r2SCAN+rVV10 run on rock salt GaN with Mg on 6.25% of the cation sites and W on 2.08% of the cation sites, stress-free, one quasi-random Ga44Mg3WN48 cell finished: effective coordination number of N = 5.9, average first-shell bond length of N = 2.107 Å
PBEsol on r2SCAN geometries run on hafnium diboride (HfB2) [P6/mmm], vacancy-mediated migration of Nb, substitutional on the Hf site, paired with V_Hf (remark: not checked against measurements; may not be converged with the cell's size) finished: E_b(solute–vacancy), with E_b > 0 for attraction = 0.32 eV
LC-ωPBE-D3(BJ)/SMD//B3LYP-D4 run on the aqueous cleavage of the Sn-O bond of Sn(OH)3-OSi(OH)3 (a cluster model of a silicate of Sn) by H3PO4, 3 further explicit waters, etchant at 1 mol/L, a path on which the metal first binds the new group (remark: this method missed its lab check; includes the metal's uptake of water; the metal may hold too few waters; forms with a further bridge, which can be much lower, were left out) finished: free energy of the pre-reaction complex with respect to the isolated reactants at 25 °C = -42.9 kJ mol⁻¹, Gibbs energy of activation for TS1 measured from the separated reactants (Sn-O formation and H transfer, 25 °C) = -11.2 kJ mol⁻¹, Gibbs free energy change from the separated reactants to the product complex at 25 °C = -62.1 kJ mol⁻¹
r²SCAN run on ordered Hf0.5Zr0.5O2 [Pc], Si_Hf–Sr_Hf, polar orthorhombic phase, Hf and Zr in alternate (001) planes, charge -2, C1 symmetry, local vibrational mode: the 2nd highest of 3 (remark: its lab check passed, but had no case like this) finished: harmonic wavenumber ν̃ = 841 cm^-1, wavenumber ν̃ in the harmonic approximation (Si-30 replacing Si-28 on the defect's Si site) = 833 cm^-1
PBEsol with a finer k-mesh on r2SCAN+rVV10 geometries run on a shorted capacitor of polar (Pca21) ZrO2 (001) between Ti-ended TiN(111) electrodes, 8 cation planes thick, rock-salt TiN strained to fit the film, abrupt single-domain model, polarization counted from cubic fluorite, with 1 O removed for each outermost cation at its top interface, polarized away from the top interface (remark: the same calculation in HSE06 missed its lab check; a band edge is near the Fermi level in r2SCAN+rVV10, so carriers may spill into the film; electrons in the film probably pin an interface's barrier) finished: n-type SBH (polarization away from the interface) = 0.93 eV, electron SBH at the interface on the head side of the polarization vector = 0.27 eV, depth of the valence-band maximum below the electrode Fermi level (P away from the interface) = 2.94 eV, p-type SBH (polarization into the interface) = 3.61 eV
LAK + defect scattering theory run on Cu3Al [Pmmn], one extra Al atom, on the Cu sublattice, displacing the host Cu, axes chosen with a < b (remark: not checked against measurements; may not be converged with the cell's size; a host atom left its site as it relaxed; may depend on the cell's size; another form has nearly the same energy) finished: average residual resistivity per at.% over crystal directions, dilute limit = 8.61 μΩ cm per at.%
GGA-PBEsol run on a-InGaZnO4 (6.9 OH/nm²), band of the torsion of OH bonded to Ga (one mode per cell) at the reacting site after the step O-H* + AlMe3 → O-AlMe2* + CH4, cell area 1.2 nm² (remark: not checked against measurements; one small patch, and a learned potential made the glass; the product may have lower forms) finished: infrared intensity per cell for polarization perpendicular to the surface = 9.7 km/mol
r²SCAN run on W [Pm-3n], Si migration by the vacancy mechanism, on W's site, paired with a vacancy of W (remark: not checked against measurements) finished: barrier to migration parallel to the (001) plane = 2.80 eV, upper-bound activation energy for migration in three dimensions = 2.94 eV, E_saddle,max (solute hops) − E_min (solute–vacancy pair) = 1.54 eV, E_b(solute–vacancy), with E_b > 0 for attraction = 0.28 eV
r2SCAN on HSE06 geometries run on diamond-cubic germanium, Mn_i center, at the measured lattice, charge +2, spin 5/2, about Td symmetry, nucleus: Ge with 4 Ge at 2.45 to 2.52 Å and 1 Mn at 2.58 Å, 2.58 Å from the atom with the most spin, mean of 4 alike finished: atomic spin population (Voronoi partitioning) = 0.040 electrons
r²SCAN run on baddeleyite (zirconium dioxide), Mg_Zr–Sc_Zr, most stable configuration of each charge state (remark: the pair may not be bound; not checked against measurements) finished: defect relaxation volume in charge state -3 at E_F = E_VBM = 3.6 Å³, charge-state -3 relaxation volume, Fermi level pinned to the conduction band edge = 3.2 Å³, formation energy shift per percent of tensile biaxial (001) strain, q = -3, at E_F = E_V = -83 meV/%, formation energy strain slope, uniaxial tension ∥ [100], q = -3, E_F − E_VBM = 0 = -125 meV/%
r2SCAN on r2SCAN+rVV10 geometries run on bare h-La2O3(0001), F atom (bonded to 3 La of the surface; F-surface La 2.45 to 2.60 Å; one of 2 alike) of reacted NF3 (split into NO (with O from the slab, on La and O) and 3 × F (on La)), adsorbate coverage of 0.83 per nm² (remark: other products may be lower; a little less sure, as it converged slowly) finished: Bader charge of F with the core hole (hole charge included) = -0.03 e, Bader electrons gained by the adsorbate upon core-hole creation (overestimates the charge transfer) = 0.23
harmonic transition-state theory on optB88-vdW//rev-vdW-DF2 run on the reaction RuCl2(CO)3* → RuCl2(CO)2* + CO* on Ru/Si-terminated CsCl-type RuSi(110) precovered with 10.3 H per nm², 0.97 nm² cell (remark: the same calculation in rev-vdW-DF2 missed its lab check on clean surfaces' barriers; may be too fast, as any rise to the separated fragments isn't counted) finished: log10(k_1/s⁻¹), forward step, T = 200 °C = 8.6, log10(k_1/s⁻¹), forward step, T = 300 °C = 9.3, log10(k_1/s⁻¹), forward step, T = 400 °C = 9.8, log₁₀ of the reaction probability per gas-surface collision at 300 °C, without blocking by the layer = 0.0
r2SCAN ΔSCF on r2SCAN+rVV10 geometries run on amorphous SiO2 with 4.1 OH per nm², I atom (in I2Si; bonded to Si; one of 2 alike) of the adsorbed product of the step O-H* + O-SiI3* → (O)2SiI2* + HI (earlier: SiI4 binds at O-H and loses I as HI), coverage 0.69 per nm² (remark: not checked against measurements; one small patch, and a learned potential made the glass; the surface is metastable, as it has a lower form; the product may have lower forms) finished: I 3d5/2 core-electron binding energy shift (ΔCEBE) relative to I bound to Si in an isolated SiI4 molecule = -0.28 eV, initial-state component of the I 3d5/2 binding energy shift with respect to I bound to Si in gaseous SiI4 = -0.03 eV, final-state contribution to the I 3d5/2 core-level shift relative to I bonded to Si in gas-phase SiI4 = -0.25 eV
r2SCAN+rVV10 run on amorphous Si40O70 (SiOₓ, x = 1.75), reaction Si-O + HCl → Si-Cl + H-O of one molecule with one Si-O bond, at one 1.62 Å bond picked as typical, with the attacked Si bonded to 3 O and 1 Si, and the leaving O to 2 Si at an angle of 156° to the bond, in the product (remark: the glass is a bond-switching model) finished: d(Si–O) between the attacked and leaving atoms = 3.11 Å, Si(attacked)–Cl(molecule) distance = 2.06 Å, distance d(Cl–H) between the molecule's Cl and the H being transferred = 2.75 Å, O···H distance (leaving atom to transferred atom) = 0.97 Å
r2SCAN+rVV10 run on beryllium and hafnium co-doped AlN, rocksalt phase, at 12.5% and 12.5% of the cation sites, respectively, fully relaxed, single Al36Be6Hf6N48 SQS (remark: the same calculation in HSE06 missed its lab check) finished: calculated energy band gap (counting any defect levels) = 2.64 eV
r2SCAN+rVV10 run on hydroxylated wurtzite ZnO(0001) with 5.6×10¹⁴ cm⁻² bridging OH groups, reaction O-H* + InCp → O-In* + CpH (first ligand exchange), 1.08 nm² surface cell (remark: the polar slab has an unscreened field) finished: In-O bond length of the newly formed bond in the product = 2.10 Å
rev-vdW-DF2 run on the reaction SiH2Cl2* → SiHCl2* + H* on Ni/Si-terminated NiSi(111) precovered with 0.6 iPr-dad per nm², 1.54 nm² cell, iPr-dad: 1,4-diisopropyl-1,4-diazabutadiene (remark: this method missed its lab check on clean surfaces' barriers) finished: E_a from the adsorbed reactant = 0.32 eV, activation energy of the reverse reaction from the separately adsorbed products = 1.68 eV, transition-state energy referenced to the vapour-phase reactant = -0.15 eV
LAK on r2SCAN geometries run on GaSb (F-43m) with Cd on 6.25% of the Ga sites (1.1×10²¹ cm⁻³), periodic array of neutral dopants, at the undoped r2SCAN+rVV10 lattice, no spin-orbit coupling (remark: not checked against measurements) finished: VBM position above E_F in the charged, jellium-compensated undoped cell with the same hole count = 0.387 eV
r2SCAN+rVV10 run on a 3-atom Mg cluster on Pt(111), lowest form found, unreacted with the surface (remark: this method missed its lab check; the program warned about an electronic state) finished: E_b/n relative to isolated adatoms (positive = attractive) = -0.18 eV, energy cost of splitting off one atom as an isolated adatom = -0.26 eV, ΔE per atom relative to bulk metal = -1.51 eV, E_bind per atom, free-atom reference (positive = stable) = 3.33 eV
HSE06//r2SCAN+rVV10 run on hydroxylated α-Al2O3(1-102), with 4.1 terminal OH and 4.1 bridging OH per nm², 1.22 nm² cell finished: E_VBM − E_vac for the upper half of the slab = -7.37 eV, E_CBM − E_vac for the slab's top half = -1.17 eV
DD-PBE0 run on interstitial O2 molecule in amorphous In-Ga-Zn oxide (In:Ga:Zn = 2:1:3) (remark: a learned potential made the glass; not checked against measurements, and a related check on crystals missed) finished: standard deviation of the effective electron-electron correlation energy U over near-void sites = 0.36 eV
DFT-LDA run on Ti-doped monoclinic Hf0.75Zr0.25O2 (P21/c) with 3.12% of cation sites substituted, fully relaxed, single Hf23Zr8TiO64 SQS (remark: not checked against measurements) finished: mean high-frequency relative permittivity = 5.14
ωB97M-V//ωB97X-D3(BJ) run on gas-phase dissociative ionization e⁻ + Ti(CH2Ph)Cl3 → Ti(CH2Ph)Cl2⁺ (rearranged) + Cl + 2 e⁻ (remark: not checked against measurements) finished: thermodynamic threshold (T = 0 K) = 10.56 eV
LAK on r2SCAN geometries run on amorphous In-Ga-O with In:Ga = 2:1, O atom (bonded to 1 In and 2 Ga; 3.83 Å from the defect) at an O vacancy (charge +2; the missing O was bonded to 3 In; nearest metals In at 1.8 Å, In at 2.1 Å, In at 2.5 Å, In at 3.3 Å and Ga at 3.3 Å) (remark: such values missed their lab check; a learned potential made the glass; includes a lasting rearrangement of the glass) finished: ¹⁷O QCC (C_Q) = 2.84 MHz
PW6B95-D3(BJ)//ωB97X-D3(BJ) run on protonolysis reaction In(CH3)3 + CH3C(O)OH → In(CH3C(O)O)(CH3)2 + CH4 in the gas phase finished: reaction enthalpy ΔH_r (298 K) = -164.1 kJ mol⁻¹
DD-r2SCAN run on CuAu-I ordered In0.5Ga0.5As, Sc_Ga center, alloy with ordered site occupancies, energetically preferred defect structure taken separately for each charge (remark: not checked against measurements) finished: algebraically smallest eigenvalue of P_ij, the elastic dipole tensor, in the 0 charge state (positive if the crystal expands) = 3.4 eV, intermediate principal elastic dipole component, charge 0 (sign convention: positive = expansive) = 5.4 eV, highest principal component of the elastic dipole tensor, P_max (charge state 0, positive for expansion of the host) = 5.4 eV
B2GP-PLYP-D3(BJ)//ωB97X-D3(BJ) run on gas-phase dissociative ionization e⁻ + GeMe(NMe2) → GeMe + NMe2⁺ (rearranged) + 2 e⁻ (remark: not checked against measurements) finished: thermodynamic threshold (T = 0 K) = 9.09 eV
r²SCAN run on ZrC [Fm-3m], Re migration by the vacancy mechanism, on Zr's site, paired with a vacancy of Zr (remark: this method missed its lab check; a lower path may be missing) finished: diffusion activation energy at constant vacancy concentration = 3.99 eV
HSE06 on r2SCAN geometries run on amorphous In-Ga-O with In:Ga = 1:2, In atom (bonded to 5 O at 2.08 to 2.33 Å), non-defective cell, melt-quench realization 7 (remark: such values missed their lab check, which had only other elements; a learned potential made the glass) finished: ¹¹⁵In nuclear quadrupole coupling constant (C_Q) = 329 MHz
r²SCAN run on triniobium aluminide (Nb3Al) [Pm-3n], substrate-free layer, 1.09 nm thick, parallel to the (111) plane, 15 atomic layers thick, Al-terminated top and bottom, current in the [1-21] direction at 300 K (remark: not checked against measurements) finished: ballistic electrical conductance per unit transverse length = 3.14 G₀/nm, area-specific ballistic conductance G_bal/A = 0.223 ×10¹⁵ S/m², ballistic conductance per unit area normalised by its bulk value = 0.220, relative conductivity σ/σ_bulk (constant-τ approximation, same τ for both) = 0.109
LAK ΔSCF on r2SCAN geometries run on monoclinic HfO2(001) between Ti3AlC(001) electrodes, Ti atom (bonded to 2 C at 2.12 to 2.17 Å, 1 O at 2.13 Å and 2 Al at 2.78 to 2.92 Å; bonded to the added C; in the electrode's outer plane) at interstitial C (0.5 Å outside the electrode's outer plane) in a stack (remark: atoms' shifts narrowly missed their lab check; one small model of the interface; the stack's own moments are left out) finished: Ti 2p BE shift vs. the same atom without the defect = 0.04 eV
r2SCAN on HSE06 geometries run on HfSiO4 [I41/amd], N on O's site next to Si on Hf's site, charge 0, spin 1/2, about Cs symmetry, nucleus: Si with 3 O at 1.63 to 1.64 Å and 1 N at 1.78 Å, 1.78 Å from the atom with the most spin (remark: the isotropic part lacks core polarization) finished: Fermi-contact hyperfine coupling a for silicon-29 = 35.7 MHz, ²⁹Si dipolar hyperfine coupling T (A∥ = a_iso + 2T) = 1.17 MHz